BiPd₉Nb₂ in P4/mmm, neutral vacant Pd site (Va(Pd)) (site 1 of 4), 24 atoms/cell / r²SCAN / mean density of states in a window of roughly ±0.4 eV centred on EF: 0.619 states/eV per atom
AgLuCs₂Cl₆ in Fm3̄m, neutral vacant Cl site (Va(Cl)), 40 atoms/cell / r²SCAN / average outward movement of the atoms coordinating the defect site: -0.852 angstrom / displacement d_max of the most displaced host atom: 1.557 angstrom
cubic double perovskite strontium aluminum tantalate / r2SCAN+rVV10 / calculated widest DOS gap near the Fermi level EF: 4.192 eV / calculated ε(lowest unoccupied) − ε(highest occupied): 4.192 eV
MnSr₃N₃ in P6₃/m / WC / mean density of states in a window of roughly ±0.4 eV centred on EF: 0.460 states/eV per atom / spin polarization around the Fermi energy: 56.13 % / highest spin magnetic moment among all atomic sites: 1.155 μ_B
Tl₂O₂ClBr in Pmm2, ultrathin sheet, N = 3 layers / r2SCAN+D3(BJ) / calculated Eg^dir: 0.800 eV
IrRh2Co4Ni in I4/mmm / GGA-PBEsol / mean atomic volume: 11.7 A^3/atom
CuAu₃Ag₃ in Imm2 / EAM (force field) / isotropic shear modulus μ (Hill approximation): 35.60 GPa / Young's modulus (Voigt–Reuss–Hill average): 98.63 GPa / largest normal-mode wavenumber at the simulation cell's Brillouin-zone center: 167.6 cm⁻¹ / Poisson's ratio (Voigt–Reuss–Hill average): 0.385 / longitudinal sound velocity vl (polycrystalline): 3.646 km s⁻¹ / transverse acoustic velocity vT in polycrystalline form: 1.575 km s⁻¹
ZnCu₂SiSe₂Te₂ in C2, Si-site Ge (Ge(Si)), substitution level 1/4 / r²SCAN / energy of substitution: 0.21 eV
silver thioarsenate in Pmn2₁, Ag-site Cd (Cd(Ag)) (site 2 of 2), substitution level 1/12 / HSE (remark: doubtful) / calculated widest DOS gap near the Fermi level EF: 0.959 eV
gold difluoride in Cmce / r2SCAN+D3(BJ) / unit-cell parameter a: 5.954 angstrom / b-axis lattice constant: 5.890 angstrom / c: 5.199 angstrom
Cd4Zn4S3Se5 in P3m1, Ag substituting for Cd (site 2 of 4), 8.33% Ag / HSE (remark: doubtful: the run may have ended in a false, metastable or unconverged electronic or spin state) / calculated ε(lowest unoccupied) − ε(highest occupied): 0.000 eV
Pt2Pd4In in C2/m / mBEEF (remark: doubtful: it includes the strain energy of another functional's geometry) / formation enthalpy: -0.29 eV atom⁻¹
Ga₃InTe₂Se₂ in P1 / HSE06+D3 / unit-cell parameter a: 3.978 angstrom / b-axis lattice constant: 6.904 angstrom / c: 8.851 angstrom / crystal density: 5.217 g cm⁻³ / average distance from each atom to its closest neighbor: 2.547 angstrom / mean In–neighbor distance (4 nearest neighbors): 2.724 angstrom
Ir4CuAl5 in P4/mmm, (101) surface, 8.8 Å film / r2SCAN+D3(BJ) / mean density of states in a window of roughly ±0.2 eV centred on EF: 0.433 states/eV per atom
SnSe in P21/m, sheet, 1 layer / r2SCAN+rVV10 (remark: doubtful: the cells may differ in a second way, such as a distortion that only some of them made, so their differences needn't come from the stated change) / directionally averaged hole effective mass (harmonic mean): 0.108 m0
CdZn7S8 in Pm, Cl substituting for S (site 6 of 8), 1 in 16 / HSE / calculated widest DOS gap near the Fermi level EF: 2.768 eV / calculated ε(lowest unoccupied) − ε(highest occupied): 0.000 eV